DFT results

- bare Co(0001) versus methylated amorphous SiO2 (a model of SiOCH), with 2.8 Si-CH3 and 1.4 OH per nm², initial uptake of bis(ethylcyclopentadienyl)ruthenium after the inhibitor acetylacetone (enol) (100 Pa; a full layer wherever it stays), precursor at 10 Pa: transition-state theory on rev-vdW-DF2//r2SCAN+rVV10 (no better than guessing on published processes) (remark: this method missed its lab check on sticking probabilities; first steps on ideal surfaces, not a film's selectivity; one patch of a glass that a learned potential made; the limits are for a further step that takes 1 s or no time; the slab may have a lower form; this approach missed its lab check on selectivity; uptake on Co(0001) may be too high; uptake on SiOCH may be too high) lower bound on log10(r_uptake on Co(0001) / r_uptake on SiOCH) at 150 °C -9.2, log10(uptake rate on Co(0001) / uptake rate on SiOCH) at 150 °C, upper limit -6.3